Task: estimate the optB88-vdW result for the (11-20) surface of IrNi3 (R-3m) (7.8 Å film).
Answer: net spin moment 0.58 μB/atom

Q: What does PBEsol give for the (110) surface of L10 CoPt (P4/mmm) (7.5 Å film)?
A: The net spin moment is 1.16 μB/atom.

Q: What does PBE give for the (111) surface plane of L12 Ni3Fe (Pm-3m) (t_film = 6.1 Å)?
A: The net spin moment is 1.27 μB/atom.

Q: What does AM05 give for the (100) surface plane of RbMnTe2 (I-4m2) (t_film = 6.5 Å)?
A: The net spin moment is 1.00 μB/atom.

Q: What does r2SCAN give for a (100) thin film of manganese monophosphide (about 10 Å thick, with arsenic in place of the outermost phosphorus)?
A: The net spin moment is 1.15 μB/atom.

Task: estimate the rev-vdW-DF2 result for CoNi2Cl5Br (Cm).
Answer: net spin moment 0.78 μB/atom

Q: What does PBEsol give for the (010) surface plane of chromium(III) tantalate (Cmmm) (t_film = 13.1 Å)?
A: The net spin moment is 0.50 μB/atom.

Q: What does PW91 give for Cr4MnVO8 (F-43m) (remark: not the ground state)?
A: The net spin moment is 1.33 μB/atom.